PBEsol predicts that NbSiC2 (space group P3m1) (-0.75% uniaxial strain along [1-100]) has a lattice constant a of 3.171 Å, a lattice constant c of 16.53 Å, a density of 4.995 g/cm³, a mean distance to the nearest neighbour of 1.952 Å, a shortest distance from Nb to its first shell of neighbours of 2.036 Å and a longest distance from Nb to its first shell of neighbours of 2.160 Å.